Computed values

H-terminated InP(001)-(2×2), reaction P2(g) → P2* (adsorption of a growth species), one H on each dimer, 1.39 nm² cell by RPBE//r2SCAN+rVV10 (remark: not checked against measurements) => adsorption energy (negative if bound) -0.15 eV
nitrogen substituting for oxygen in amorphous indium gallium zinc oxide (In:Ga:Zn = 2:1:2), 4-fold O site, pre-defect distances 2.03/2.08 Å to Zn and 2.11/2.25 Å to In by HSE06 (relaxed in HSE06) (remark: a learned potential made the glass; not checked against measurements, and a related check on crystals missed; one site in one model; the glass itself moved as HSE06 relaxed it) => transition level (+1/−1) above Ev 1.73 eV